{"compound": "CrCl3", "system": "sheet", "method": "PBE", "lattice constant a [Å]": 6.050, "mean distance to the nearest neighbour [Å]": 2.357, "height between the outermost atoms [Å]": 2.673, "mean distance from Cl to its 2 nearest neighbours [Å]": 2.357}